Q: What does HSE06 give for the (010) face of orthorhombic Mg₄La₂PtPd in Amm2 (4.3 Å thick film) (remark: doubtful)?
A: The density of states within about 0.2 eV of the Fermi level is 0.468 states/eV per atom.

Q: What does GAM give for cubic MnRhCoZn in F-43m?
A: The density of states within about 0.2 eV of the Fermi level is 1.083 states/eV per atom, the mean Fermi velocity is 1.990 10⁵ m/s, the spin polarisation near the Fermi level is -54.50 % and the largest spin moment on one atom is 3.464 μB.